Computed values

With v2-sregTM, we obtain for CrTaC2(110) (P4/mmm, #123) (10.8-Å-thick slab) a net magnetic moment μ of 0.54 μ_B/atom.

With DFT-PBEsol, we obtain for Mg6Y3ScCo4 (Cm, #8) an average volume per atom of 20.4 A^3/atom.

Calculations on Y6GeTe3Se2(010) (C2/m, #12) (12.4-Å-thick slab) with WC yield a DOS near E_F (about ±0.2 eV) of 0.561 states/eV per atom.

Calculations on Y2Ni3B6 (Cmmm, #65) with MS-PBEl (remark: doubtful: it includes the strain energy of another functional's geometry) yield a formation energy from the elements of -0.57 eV atom⁻¹.

Calculations on ordered Cd0.25Hg0.25Zn0.5Te(010) (Cm, #8) (6.6-Å-thick slab) with HSE12 yield a calculated smallest valence-to-conduction band gap at the same k-point of 2.692 eV.

With HSE12, we obtain for the (100) surface of Fe2Pd8Ag (C2/m) (19.8 Å film) a calculated electronic band gap of 0.00 eV.

Calculations on Y2CBr2 (R-3m) with r2SCAN+D3(BJ) yield a conduction-band effective mass of 0.55 m₀.

With DFT (LDA), we obtain for ordered Hf0.5Ti0.5Te (P-62m, #189) (remark: doubtful: it includes the strain energy of another functional's geometry) a mixing energy relative to TiTe and HfTe in the P-6m2 structure of 19.97 meV atom⁻¹.

With DFT-r2SCAN, we obtain for B2NP(100) (P-4m2, #115) (7.2-Å-thick slab) an ionization potential (IP) of 4.96 eV.

Calculations on the (11-20) surface of Hg2ZnSTe2 (P3m1) (6.5 Å film) with DFT-r2SCAN yield a mean nearest-neighbor separation of 2.541 Å, an extent of the slab's atomic coordinates along the surface normal of 5.135 Å and a minimum distance between any two atoms of 2.251 Å.

With BEEF-vdW, we obtain for Ir3Rh3Pt(0001) (R-3, #148) (8.8-Å-thick slab) a calculated electronic band gap of 0.00 eV.

Calculations on Y4AsSe3 (Pm-3m, #221) with rMS-RPBEl yield a DOS near E_F (about ±0.4 eV) of 0.440 states/eV per atom.

Calculations on Cl on the Te site in TiTe (Pnma, #62) (1 in every 16 substituted) with DFT-r2SCAN yield an a-axis length of 6.826 Å, a unit cell dimension b of 3.754 Å, a c of 6.681 Å, an average bond length at the dopant site (6 nearest neighbors) of 2.824 Å and a relative change in volume per atom of -0.752 %.

Calculations on TiCoAgAl(110) (P4mm, #99) (16.1-Å-thick slab) with SOGGA yield a DOS near E_F (about ±0.2 eV) of 0.847 states/eV per atom.

Calculations on neutral antisite Se on the Ga sublattice (site 3 of 4) in ordered In0.5Ga0.5Se0.125Te0.875 (Pm, #6) (32-atom host supercell) with r2SCAN+D3(BJ) yield an average nearest-neighbor outward relaxation at the defect site of 0.225 Å and a largest host-atom relaxation distance of 0.638 Å.

With DFT (LDA), we obtain for NbRhAu(110) (I4mm, #107) (9.5-Å-thick slab) a calculated electronic band gap of 0.00 eV.

Calculations on an ultrathin sheet of Cu2CrS4 (P-42m, #111) (1-layer slab) with mTASK yield an ionization potential (IP) of 5.52 eV.

Calculations on CsHg2InSe4(001) (I222, #23) (13.8-Å-thick slab) with DFT-HSE06 yield an ionization potential (IP) of 6.31 eV.

With DFT-r2SCAN, we obtain for GaBNP (P3m1) an a-axis length of 3.188 Å and a c of 5.357 Å.

Calculations on HfZrSn(10-10) (P-62m, #189) (13.3-Å-thick slab) with DFT-HSE06 (remark: doubtful: it includes the strain energy of another functional's geometry) yield a γ_surf of 1.97 J/m2.

Calculations on the (10-10) surface of Au5Sn (R32) (4.4 Å film) with DFT-PBEsol yield a calculated electronic band gap of 0.00 eV. In the lab, bulk Au5Sn (R32) shows a band gap of 0 eV (a metal, no gap).

With DFT-HSE06, we obtain for neutral antisite Co on the Ni sublattice in Co5Ni2Al7 (C2/m, #12) (28-atom host supercell) a DOS near E_F (about ±0.4 eV) of 0.285 states/eV per atom, a spin polarisation of the electronic states near the Fermi level of 1.10 %, a total spin magnetic moment of the cell of 9.008 Bohr magnetons and a maximum site-projected spin moment of 1.212 Bohr magnetons.

With DFT-r2SCAN, we obtain for W on the Nb site in NbB3 (C2/c, #15) (25% W-doped) a DOS near E_F (about ±0.4 eV) of 0.244 states/eV per atom.

With DFT-r2SCAN, we obtain for a neutral S vacancy (next to 6 Sc) in YSc3C2S2 (P3m1, #156) (32-atom host supercell) an average nearest-neighbor outward relaxation at the defect site of 0.050 Å and a largest host-atom relaxation distance of 0.050 Å.